| crystal | space group | system | functional | remark | result |
|---|---|---|---|---|---|
| InGaSe2 | P-3m1 | sheet, 1 layer | r2SCAN+rVV10 | doubtful | E_vac − E_VBM 6.32 eV |
| NiAs-type CrTe | P63/mmc | (10-10) surface, 10.7 Å film | PBE | - | ⟨dNN⟩ 2.828 Å; extent of the slab's atomic coordinates along the surface normal 9.583 Å; minimum atomic pair distance r_min 2.822 Å |
| CuIn4 | Ccce | (110) surface, 5.5 Å film | r2SCAN+rVV10 | doubtful: it includes the strain energy of another functional's geometry | surface energy σ 0.65 J/m^2 |
| B2 CoTi | Pm-3m | (110) slab, 8.4 Å thick film | PBE | doubtful | net magnetic moment μ 0.12 Bohr magnetons per atom |
| galaxite (Al2MnO4) | - | neutral V_{Mn}, 28-atom cell, μi = μi(pure element) | PBE | - | formation energy E_f 3.54 eV |
| rhombohedral Rh2S3 | R-3c | (0001) slab, 7.9 Å thick film | HSEsol | - | conduction band minimum below the vacuum level 4.94 eV |
| rhombohedral BInP2 | R3m | Zn_{In}, site fraction 1/7 | PET-OMat-S (machine-learned potential) | - | ΔE_sub -0.88 eV |
| monoclinic NbO10Ta2V | Pm | N_{O} (site 2 of 10), x_N = 5% | r²SCAN | - | total spin moment ms of the cell 1 Bohr magnetons; largest local magnetic moment (spin contribution) 0.545 Bohr magnetons |
| monoclinic CsInTe3 | P21/c | (010) slab, 6.6 Å thick film | HSE06@PBE | - | conduction band minimum below the vacuum level 2.55 eV |
| cubic Ag | Fm-3m | neutral N_{i}, 27-atom cell, μi = μi(pure element) | PBE | - | formation energy E_f 3.42 eV |
| orthorhombic Co2FeO4 | Imma | Mn_{Co} (4-fold site), x_Mn = 25% | r²SCAN | - | lattice parameter along the a axis 5.825 Å; b 5.916 Å; lattice constant c 8.301 Å; average distance from the dopant site to its 4 nearest neighbors 1.998 Å; volume change per atom 2.191 % |
| triclinic CN7Si6 | P1 | mid pair | PW91 | doubtful: it includes the strain energy of another functional's geometry | pair interaction energy (negative = attractive) -0.131 eV |